Simulation summary

Crystal & Symmetry & Case & Method & Result \\
\hline
monoclinic AuPSe$_2$ & Pm & in the AuPS$_2$ lattice & r2SCAN+rVV10 & density of states within about 0.2 eV of the Fermi energy 0.251 states/eV per atom; mean Fermi velocity ⟨v$_F$⟩ 3.188 10⁵ m/s \\
cubic intermetallic NbRh$_4$Al & F$\bar{4}$3m & in the NbCo$_4$Al lattice & r2SCAN meta-GGA & nearest-neighbor distance averaged over all atoms 2.454 Å; average distance from the Rh site to its 6 nearest neighbors 2.327 Å \\